DFT results

1. tetragonal Al2Cu [I4/mcm], bound N–vacancy pair, with the vacancy on the Al site,: PBEsol on rescaled r2SCAN geometries (remark: not checked against measurements) log10 of the vacancies per host atom needed to trap half of the N (100 °C) -4.0, log10 of the vacancies per host atom needed to trap half of the N (400 °C) -2.6, log10 of the vacancies per host atom needed to trap half of the N (800 °C) -1.9
2. cubic TaC [Fm-3m], bound N–vacancy pair, with the vacancy on the C site,: RPBE on rescaled r2SCAN geometries (remark: not checked against measurements) log10 of the vacancies per host atom needed to trap half of the N (100 °C) -66.5, log10 of the vacancies per host atom needed to trap half of the N (400 °C) -36.9, log10 of the vacancies per host atom needed to trap half of the N (800 °C) -23.1
3. hexagonal Pd2Si [P-62m], bound N–vacancy pair, with the vacancy on the Pd site,, the lowest of the inequivalent Pd sites: r2SCAN meta-GGA (remark: not checked against measurements) log10 of the vacancies per host atom needed to trap half of the N (100 °C) -8.6, log10 of the vacancies per host atom needed to trap half of the N (400 °C) -5.0, log10 of the vacancies per host atom needed to trap half of the N (800 °C) -3.4
4. cubic Al2Pt [Fm-3m], bound N–vacancy pair, with the vacancy on the Pt site,: RPBE on rescaled r2SCAN geometries (remark: not checked against measurements; a lower, broken-up form of the interstitial isn't counted) log10 of the vacancies per host atom needed to trap half of the N (100 °C) -33.0, log10 of the vacancies per host atom needed to trap half of the N (400 °C) -18.6, log10 of the vacancies per host atom needed to trap half of the N (800 °C) -11.9
5. cubic AlIr [Pm-3m], bound N–vacancy pair, with the vacancy on the Ir site,: RPBE on rescaled r2SCAN geometries (remark: not checked against measurements; the real crystal is probably full of vacancies, unlike this ideal one) log10 of the vacancies per host atom needed to trap half of the N (100 °C) -29.5, log10 of the vacancies per host atom needed to trap half of the N (400 °C) -16.3, log10 of the vacancies per host atom needed to trap half of the N (800 °C) -10.2
6. TiSi [Pnma], N trapped at a vacancy of Si: RPBE on rescaled r2SCAN geometries (remark: not checked against measurements) log10 of the vacancies per host atom needed to trap half of the N (100 °C) -32.3, log10 of the vacancies per host atom needed to trap half of the N (400 °C) -17.9, log10 of the vacancies per host atom needed to trap half of the N (800 °C) -11.3
7. cubic AlOs [Pm-3m], bound N–vacancy pair, with the vacancy on the Os site,: RPBE on rescaled r2SCAN geometries (remark: not checked against measurements) log10 of the vacancies per host atom needed to trap half of the N (100 °C) -10.0, log10 of the vacancies per host atom needed to trap half of the N (400 °C) -6.0, log10 of the vacancies per host atom needed to trap half of the N (800 °C) -4.1
8. orthorhombic RhSi [Pnma], bound N–vacancy pair, with the vacancy on the Rh site,: RPBE on rescaled r2SCAN geometries (remark: not checked against measurements) log10 of the vacancies per host atom needed to trap half of the N (100 °C) -27.2, log10 of the vacancies per host atom needed to trap half of the N (400 °C) -15.2, log10 of the vacancies per host atom needed to trap half of the N (800 °C) -9.7